DFT results

At the r²SCAN level, an O atom (bonded to 1 In and 2 Ga; 3.96 Å from the defect) at an O vacancy holding two H (charge +2; as one H on metal and a hydroxyl; the missing O was bonded to 3 In and 1 Zn; nearest metals In at 1.8 Å, Zn at 2.0 Å, In at 2.4 Å, In at 2.6 Å and Ga at 3.5 Å) in InGaZnO4 in the amorphous phase (remark: not checked against measurements; a learned potential made the glass; includes a lasting rearrangement of the glass; without the cell's charged background, about 0.2 eV higher per unit of positive charge; with the core hole its sign may differ) shows an initial-state O 1s core-level shift (CLS) from the mean O binding energy in the defect-free film of 0.58 eV and an initial-state O 1s core-level binding energy shift relative to the same atom in the defect-free structure of 0.16 eV. According to r²SCAN, an O atom (bonded to 2 In and 2 Zn; 3.94 Å from the defect) at interstitial H (charge +1; as a hydroxyl; nearest metals In at 2.6 Å, In at 2.6 Å, In at 2.7 Å, In at 2.8 Å and Zn at 3.5 Å) in non-crystalline In–Ga–Zn oxide with [In]:[Ga]:[Zn] = 5:1:6 (remark: not checked against measurements; a learned potential made the glass; includes a lasting rearrangement of the glass; without the cell's charged background, about 0.2 eV higher per unit of positive charge; with the core hole its sign may differ) has an initial-state O 1s core-level shift (CLS) from the mean O binding energy in the defect-free film of -0.11 eV and an initial-state O 1s core-level binding energy shift relative to the same atom in the defect-free structure of 0.11 eV. According to r²SCAN, an O atom (bonded to 1 In and 3 Zn; 3.96 Å from the defect) at an O vacancy holding two H (charge 0; as two H on metals; the missing O was bonded to 3 In and 1 Zn; nearest metals In at 2.1 Å, Zn at 2.1 Å, In at 2.2 Å, In at 2.6 Å and Zn at 2.9 Å) in amorphous indium zinc oxide with an atomic In:Zn ratio of 1:3 (remark: not checked against measurements; a learned potential made the glass; with the core hole its sign may differ) has an initial-state O 1s core-level shift (CLS) from the mean O binding energy in the defect-free film of 0.07 eV and an initial-state O 1s core-level binding energy shift relative to the same atom in the defect-free structure of 0.05 eV. At the r²SCAN level, an O atom (bonded to 4 Zn; 2.93 Å from the defect) at an O vacancy (charge 0; the missing O was bonded to 1 Ga and 2 Zn; nearest metals Zn at 1.6 Å, Ga at 1.6 Å, Zn at 2.2 Å, Zn at 2.6 Å and Ga at 3.3 Å) in non-crystalline In–Ga–Zn oxide with [In]:[Ga]:[Zn] = 1:3:6 (remark: not checked against measurements; a learned potential made the glass; with the core hole its sign may differ) shows an initial-state O 1s core-level shift (CLS) from the mean O binding energy in the defect-free film of -0.04 eV and an initial-state O 1s core-level binding energy shift relative to the same atom in the defect-free structure of 0.38 eV. At the r²SCAN level, an O atom (bonded to 1 In and 2 Ga; 2.72 Å from the defect) at an O vacancy holding two H (charge +2; as one H on metal and a hydroxyl; the missing O was bonded to 4 Ga; nearest metals Ga at 1.8 Å, Ga at 2.0 Å, Ga at 2.2 Å, Ga at 2.2 Å and Ga at 3.3 Å) in amorphous indium gallium oxide with an atomic In:Ga ratio of 1:2 (remark: not checked against measurements; a learned potential made the glass; without the cell's charged background, about 0.2 eV higher per unit of positive charge; with the core hole its sign may differ) shows an initial-state O 1s core-level shift (CLS) from the mean O binding energy in the defect-free film of 0.24 eV and an initial-state O 1s core-level binding energy shift relative to the same atom in the defect-free structure of -0.15 eV. According to r²SCAN, an O atom (bonded to 3 Ga; 2.69 Å from the defect) at an O vacancy holding one H (charge -1; as H on metal; the missing O was bonded to 1 In and 2 Ga; nearest metals Ga at 2.0 Å, In at 2.1 Å, Ga at 2.2 Å, Ga at 2.6 Å and Ga at 3.4 Å) in non-crystalline In–Ga–Zn oxide with [In]:[Ga]:[Zn] = 2:3:1 (remark: not checked against measurements; a learned potential made the glass; it may ionize in a larger cell; metals trap two of the electrons, and in HSE06 such forms are almost never as stable as charge +1; without the cell's charged background, about 0.2 eV higher per unit of positive charge; with the core hole its sign may differ) has an initial-state O 1s core-level shift (CLS) from the mean O binding energy in the defect-free film of -0.43 eV and an initial-state O 1s core-level binding energy shift relative to the same atom in the defect-free structure of 0.30 eV. At the r²SCAN level, an O atom (bonded to 2 Ga and 2 Zn; 2.86 Å from the defect) at an O vacancy holding two H (charge 0; as two H on metals; the missing O was bonded to 3 In and 1 Ga; nearest metals Ga at 1.9 Å, In at 2.3 Å, In at 2.6 Å, In at 2.6 Å and Ga at 3.3 Å) in non-crystalline In–Ga–Zn oxide with [In]:[Ga]:[Zn] = 2:1:2 (remark: not checked against measurements; a learned potential made the glass; with the core hole its sign may differ) shows an initial-state O 1s core-level shift (CLS) from the mean O binding energy in the defect-free film of 0.50 eV and an initial-state O 1s core-level binding energy shift relative to the same atom in the defect-free structure of 0.06 eV. At the r²SCAN level, an O atom (bonded to 1 In, 2 Ga and 1 Zn; 2.84 Å from the defect) at interstitial H (charge -1; as H on metal; nearest metals Ga at 1.6 Å, Zn at 1.9 Å, Zn at 2.3 Å, In at 3.0 Å and Zn at 3.2 Å) in non-crystalline In–Ga–Zn oxide with [In]:[Ga]:[Zn] = 1:1:2 (remark: not checked against measurements; a learned potential made the glass; usually not the lowest form at this charge; includes a lasting rearrangement of the glass; without the cell's charged background, about 0.2 eV higher per unit of positive charge; with the core hole its sign may differ) shows an initial-state O 1s core-level shift (CLS) from the mean O binding energy in the defect-free film of 0.61 eV and an initial-state O 1s core-level binding energy shift relative to the same atom in the defect-free structure of 0.08 eV. According to r²SCAN, an O atom (bonded to 1 Ga and 2 Zn; 2.95 Å from the defect) at an O vacancy holding two H (charge 0; as two H on metals; the missing O was bonded to 1 In, 1 Ga and 2 Zn; nearest metals Ga at 1.9 Å, Zn at 2.1 Å, Zn at 2.1 Å, In at 2.4 Å and Zn at 3.3 Å) in amorphous In-Ga-Zn oxide (In:Ga:Zn = 2:1:3) (remark: not checked against measurements; a learned potential made the glass; with the core hole its sign may differ) has an initial-state O 1s core-level shift (CLS) from the mean O binding energy in the defect-free film of 0.30 eV and an initial-state O 1s core-level binding energy shift relative to the same atom in the defect-free structure of -0.06 eV. At the r²SCAN level, an O atom (bonded to 3 Ga; 3.35 Å from the defect) at interstitial H (charge -1; as a hydroxyl; nearest metals Zn at 2.3 Å, Ga at 2.4 Å, Zn at 2.9 Å, In at 2.9 Å and Ga at 3.0 Å) in amorphous In-Ga-Zn oxide (In:Ga:Zn = 1:2:1) (remark: not checked against measurements; a learned potential made the glass; metals trap two of the electrons, and in HSE06 such forms are almost never as stable as charge +1; includes a lasting rearrangement of the glass; without the cell's charged background, about 0.2 eV higher per unit of positive charge; with the core hole its sign may differ) shows an initial-state O 1s core-level shift (CLS) from the mean O binding energy in the defect-free film of 0.11 eV and an initial-state O 1s core-level binding energy shift relative to the same atom in the defect-free structure of -0.36 eV. At the PBEsol on HSE06 geometries level, the model's only O atom bonded to three In in the amorphous InGaZnO4 in a stack of a-HfO2/a-InGaZnO4 stack (remark: atoms' shifts narrowly missed their lab check; one small model of the interface) shows an initial-state contribution to the O 1s binding-energy shift, measured from the mean line inside amorphous InGaZnO4 of -0.13 eV. According to r²SCAN, an O atom (bonded to 3 In and 1 Ga; to 3 In without the defect; 2.74 Å from the defect) at an O vacancy holding one H (charge -1; as H on metal; the missing O was bonded to 2 In and 1 Ga; nearest metals In at 1.9 Å, In at 2.1 Å, Ga at 2.9 Å, In at 3.1 Å and Ga at 3.2 Å) in non-crystalline In–Ga–Zn oxide with [In]:[Ga]:[Zn] = 4:2:3 (remark: not checked against measurements; a learned potential made the glass; it may ionize in a larger cell; metals trap two of the electrons, and in HSE06 such forms are almost never as stable as charge +1; includes a lasting rearrangement of the glass; without the cell's charged background, about 0.2 eV higher per unit of positive charge; with the core hole its sign may differ) has an initial-state O 1s core-level shift (CLS) from the mean O binding energy in the defect-free film of 0.36 eV and an initial-state O 1s core-level binding energy shift relative to the same atom in the defect-free structure of 0.73 eV.